Cd1 F20 Mn6 Ni3 in P2 by r2SCAN+U → E_f -2.68 eV/atom
K1 Rb1 Te1 in P4/nmm by r2SCAN+rVV10 → E_f -1.19 eV/atom
PdAuSb4 in P21/c by r2SCAN meta-GGA → E_f -0.21 eV/atom
CsLaZn3Te5 in R3m by r2SCAN meta-GGA → E_f -0.99 eV/atom
Ca1 Cl6 Na1 U1 in P3 by r2SCAN+rVV10 → E_f -2.46 eV/atom
AlTiO3 in R-3 by r2SCAN meta-GGA → E_f -3.19 eV/atom
Mo2 O13 Sr2 Ta2 in Fmm2 by r2SCAN meta-GGA → E_f -2.78 eV/atom
Os1 P1 Ti1 in Pnma by r2SCAN meta-GGA → E_f -0.93 eV/atom
Hf1 Lu1 O4 Rb1 in P2/m by HSEsol → E_f -3.19 eV/atom
Al1 B1 O3 in P21/c by r2SCAN meta-GGA → E_f -2.92 eV/atom
Nb2 S11 Tl4 in C2 by r2SCAN+rVV10 → E_f -0.61 eV/atom
Cu1 In2 Mg2 Pt1 in F222 by DFT (PBE) → E_f -0.34 eV/atom
Gd2NbB6 in P6/mmm by DFT (PBE) → E_f -0.63 eV/atom
Ba1 Ge2 Mg2 Sr1 in Pmn21 by DFT (PBE) → E_f -0.52 eV/atom
KCuTe in P63/mmc by r2SCAN meta-GGA → E_f -0.71 eV/atom
Bi1 Li1 S2 in R-3m by HSE06+D3 → E_f -0.86 eV/atom
FrCaI3 in Pnma by r2SCAN+rVV10 → E_f -1.83 eV/atom
Y2AlGe2 in P4/mbm by DFT (PBE) → E_f -0.74 eV/atom
Ge1 Ir1 Mn2 in I-4m2 by r2SCAN meta-GGA → E_f -0.34 eV/atom
Th4BC3 in Pm-3m by r2SCAN meta-GGA → E_f -0.29 eV/atom
I1 Sc1 Te1 in Pmmn by rev-vdW-DF2 → E_f -1.25 eV/atom
Cl4 O4 S3 in P1 by rev-vdW-DF2 → E_f -0.69 eV/atom
4H-BaMnO3 in P63/mmc by r2SCAN+U → E_f -2.53 eV/atom
Cs1 Ni1 O2 in Ima2 by r2SCAN+rVV10 → E_f -1.28 eV/atom
Ce1 Ru4 Si4 in I4/mmm by r2SCAN meta-GGA → E_f -0.82 eV/atom
Ge2 Pt2 Th1 in P4/nmm, no spin by r2SCAN meta-GGA → E_f -0.99 eV/atom
Cl1 F2 Na1 in R-3m by r2SCAN+rVV10 → E_f -1.78 eV/atom
Ca1 Pb1 Zn1 in P63mc by r2SCAN meta-GGA → E_f -0.49 eV/atom
LiBaBi in P-6m2 by r2SCAN meta-GGA → E_f -0.98 eV/atom
B7 Mo1 Ti1 V1 in P2/m by r2SCAN meta-GGA → E_f -0.64 eV/atom
Ag2 O3 Ti1 in Imm2 by r2SCAN+rVV10 → E_f -1.67 eV/atom
Cu2 H6 Ru1 in Fm-3m by r2SCAN meta-GGA → E_f 0.36 eV/atom